Calculated properties

Formula & Case & Method & Remark & Result \\
\hline
atomic Mo adsorbed on Mo(111) & - & rev-vdW-DF2 & - & q$_{Bader}$(ads) -0.17 e; ΔΦ upon adsorption (1 adsorbate per 1.2 nm²) -0.01 eV; harmonic ν$_{max}$ of the adsorbate 205 cm-1 \\
SiN(C(CH$_3$)(NCH$_3$))(CH$_3$)* → Me-amd* + Si* on Ir(111) & Me-amd: N,N'-dimethylacetamidinate & harmonic transition-state theory on r2SCAN+rVV10//rev-vdW-DF2 & the same calculation in rev-vdW-DF2 missed its lab check on barriers & log10 of the forward rate coefficient in s⁻¹ at 200 °C 10.1; log10 of the forward rate coefficient in s⁻¹ at 300 °C 10.5; log10 of the forward rate coefficient in s⁻¹ at 400 °C 10.8; log10 of the reverse rate coefficient in s⁻¹ per surface site at 300 °C, for unit coverages of the reacting species 7.6 \\
SiBr4 adsorbed on Si-terminated tetragonal WSi2(112) & - & detailed balance with unit sticking on rev-vdW-DF2 & this method missed its lab check on binding energies & log10(k$_d$/s⁻¹) for desorption at 200 °C 11.6; log10(k$_d$/s⁻¹) for desorption at 300 °C 12.4; log10(k$_d$/s⁻¹) for desorption at 400 °C 12.9 \\
aqueous-phase Si–Si bond scission in the SiH(SiH$_3$)(OH)-SiH$_3$ cluster model of Si through acid hydrolysis by H$_3$O⁺ & 3 added explicit waters, c(etchant) = 1 mol/L, direct no-adduct path instead of the lowest path located & LC-ωPBE-D3(BJ)/SMD//B3LYP-D4 & this method missed its lab check; probably too high, as the hydronium must stay beside the bond & Gibbs free energy barrier at 25 °C (largest rise from the reactants or any preceding minimum) 169.2 kJ/mol \\